Calculated properties

1. ferroelectric t-KNbO3(001) (P4mm) between (001)-oriented gold plates with no voltage across them, 16 cation planes thick, ending in NbO2 below and KO above, fcc Au strained to fit the film, abrupt single-domain model, polarized toward the top interface: r²SCAN+rVV10 (remark: not checked against measurements; a band edge is near the Fermi level in r2SCAN+rVV10, so carriers may spill into the film) out-of-plane zero-field polarization of the structure in the film's middle 44.7 μC/cm²
2. a shorted capacitor of wurtzite Al0.67Sc0.33N (0001) between Ti-ended TiN(111) electrodes, 8 cation planes thick, ordered alloy with zigzag chains of the rarer cation, rock-salt TiN strained to fit the film, abrupt single-domain model, with Ta in place of the metal of the electrode's first plane at its top interface, polarized toward the top interface: r²SCAN+rVV10 (remark: not checked against measurements; the electrode is strained by up to 5.6%) out-of-plane zero-field polarization of the structure in the film's middle (counted from the layered hexagonal structure) 111.1 μC/cm², electric displacement field in the film's middle 113.7 μC/cm², out-of-plane strain in the film's middle (relative to the bulk at the same in-plane lattice) 0.6 %
3. shorted wurtzite-Al0.67Sc0.33N (0001) capacitor with W(110) as the lower and Al(111) as the upper electrode, 8 cation planes thick, ordered alloy with zigzag chains of the rarer cation, bcc W and fcc Al strained to fit the film, abrupt single-domain model, polarized toward the top interface: r²SCAN+rVV10 (remark: not checked against measurements) out-of-plane zero-field polarization of the structure in the film's middle (counted from the layered hexagonal structure) 107.0 μC/cm², electric displacement field in the film's middle 107.6 μC/cm², out-of-plane strain in the film's middle (relative to the bulk at the same in-plane lattice) 0.1 %, mean out-of-plane polar cation-anion offset in the bulk 0.50 Å
4. shorted capacitor of wurtzite Al0.67Sc0.33N (0001) on Pt(111) and under Zr-ended ZrN(111), 8 cation planes thick, ordered alloy with zigzag chains of the rarer cation, fcc Pt and rock-salt ZrN strained to fit the film, abrupt single-domain model, polarized away from the top interface: r²SCAN+rVV10 (remark: not checked against measurements) out-of-plane zero-field polarization of the structure in the film's middle (counted from the layered hexagonal structure) 112.5 μC/cm², electric displacement field in the film's middle 116.1 μC/cm², out-of-plane strain in the film's middle (relative to the bulk at the same in-plane lattice) 0.8 %, mean out-of-plane polar cation-anion offset in the bulk 0.50 Å